We ran r2SCAN+rVV10 on the CGe3Si4(11-20) surface (space group P3m1, trigonal) (7.4 Å thick) (remark: doubtful: it includes the strain energy of another functional's geometry) and found that its E_surf is 0.80 J/m^2.
When the NiYZn3(010) surface (space group P21/m, monoclinic) (8.0 Å thick) is calculated with DFT-HSE06 (remark: doubtful: it includes the strain energy of another functional's geometry), the E_surf is 1.23 J/m^2.
When the Cu2HfSSe2(001) surface (space group C2/m, monoclinic) (19.9 Å thick) is calculated with HISS (remark: doubtful: it includes the strain energy of another functional's geometry), the E_surf is 0.31 J/m^2.
When the RhS2Te(11-20) surface (space group R-3m, rhombohedral) (10.6 Å thick) is calculated with DFT-r2SCAN, the E_surf is 0.73 J/m^2.